Calculated properties

Formula & System & Method & Remark & Only stable charge state within the gap of amorphous In$_{2}$O$_{3}$ [e] \\
\hline
substitutional carbon (C_O) with additional hydrogen near the a-HfO$_{2}$/a-In$_{2}$O$_{3}$ heterointerface & in the amorphous In$_{2}$O$_{3}$, 2.3 Å away from interface 1 & TASK & one site in one model; shallow levels aren't counted; the passivant doesn't stay bonded at the defect; includes a wider rearrangement of the stack; its depth differs with its charge & 7 \\